Calculated properties

Q: What does r2SCAN give for the Fe-Ir-Ga compound Fe3Ir2Ga (Immm)?
A: The formation enthalpy is -0.27 eV/atom.

Q: What does r2SCAN+D4 give for BiCu2SbS4 (Pmn21)?
A: The formation enthalpy is -0.35 eV/atom.

Q: What does HSE06 give for Cd2(SO4)S (I-42d)?
A: The formation enthalpy is -1.24 eV/atom.

Task: estimate the PBEsol result for the scandium indium nitride Sc5InN5 (P4/mmm).
Answer: formation enthalpy -1.77 eV/atom

Task: estimate the r2SCAN+rVV10 result for the Ta-W-Re-Al compound Ta2W3Re2Al2 (I4/mmm).
Answer: formation enthalpy -0.29 eV/atom

Q: What does r2SCAN give for AgNbO3 (Pbcm)?
A: The formation enthalpy is -2.08 eV/atom.

Task: estimate the r2SCAN result for the iridium tin antimonide Ir2SnSb (P-6m2).
Answer: formation enthalpy -0.26 eV/atom

Q: What does r2SCAN give for the actinium tin germanide AcSnGe (I41md)?
A: The formation enthalpy is -0.63 eV/atom.

Q: What does r2SCAN give for NaSc2Nb4Co (P4/nmm)?
A: The formation enthalpy is -0.01 eV/atom.

Q: What does r2SCAN give for the lanthanum lutetium zirconium sulfide La2LuZr4S10 (Cm)?
A: The formation enthalpy is -2.11 eV/atom.

Task: estimate the r2SCAN+rVV10 result for the tungsten molybdenum sulfide W3Mo22S47 (P31m).
Answer: formation enthalpy -0.90 eV/atom

Task: estimate the r2SCAN result for the Mg-Zr-Al compound MgZr12Al3 (Im-3m).
Answer: formation enthalpy -0.23 eV/atom

Q: What does r2SCAN give for CuSc3O6 (R3)?
A: The formation enthalpy is -2.95 eV/atom.

Task: estimate the r2SCAN result for the sodium lithium rhodium fluoride Na15LiRh8F48 (P3).
Answer: formation enthalpy -2.36 eV/atom

Task: estimate the r2SCAN+rVV10 result for GdBi5Ge6Te15 (P31m).
Answer: formation enthalpy -0.27 eV/atom

Task: estimate the r2SCAN result for (H3O)SbTe3O12 (R3m).
Answer: formation enthalpy -1.07 eV/atom

Q: What does LDA give for Sc5Pd4Pt5ZnSn4 (I-4)?
A: The formation enthalpy is -0.96 eV/atom.

Q: What does r2SCAN+U give for tungsten trioxide (P6mm)?
A: The formation enthalpy is -2.18 eV/atom.
Measurements on WO3 (P21/c) find a formation enthalpy of -201.45 kcal/mol (298 K, yellow form).

Task: estimate the r2SCANh result for AgInSeS (I212121).
Answer: formation enthalpy -0.59 eV/atom

Q: What does r2SCAN give for KPbBiTeO6 (P21)?
A: The formation enthalpy is -1.37 eV/atom.

Task: estimate the r2SCAN result for the La-Pd-Al compound LaPd5Al2 (I4/mmm).
Answer: formation enthalpy -0.90 eV/atom

Task: estimate the r2SCAN result for Dy9Y6H4O15F11 (Cm).
Answer: formation enthalpy -3.77 eV/atom

Task: estimate the r2SCAN+U+rVV10 result for Ag15Co15In2Sb2O38 (P3).
Answer: formation enthalpy -1.02 eV/atom

Q: What does r2SCAN give for the Co-Ru-Os-Ga compound Co4Ru2OsGa5 (P4/mmm)?
A: The formation enthalpy is -0.15 eV/atom.

Q: What does rev-vdW-DF2 give for Cs2GeAs2 (Ibam)?
A: The formation enthalpy is -0.47 eV/atom.

Q: What does r2SCAN give for Hf2PbN (P63/mmc)?
A: The formation enthalpy is -0.94 eV/atom.

Q: What does r2SCAN+rVV10 give for AsO2F (Cc)?
A: The formation enthalpy is -1.42 eV/atom.

Q: What does r2SCAN+rVV10 give for GaRuO4 (P21/c)?
A: The formation enthalpy is -1.52 eV/atom.

Task: estimate the vdW-DF-cx result for BiSeS (Cmc21).
Answer: formation enthalpy -0.30 eV/atom

Q: What does r2SCAN give for the iridium tin boride Ir2SnB (P-62m)?
A: The formation enthalpy is -0.25 eV/atom.

Task: estimate the HSE06 result for Mg2RhTiTaO8 (C2).
Answer: formation enthalpy -2.57 eV/atom

Task: estimate the r2SCAN+U result for the nickel platinum oxide NiPtO3 (R-3).
Answer: formation enthalpy -0.92 eV/atom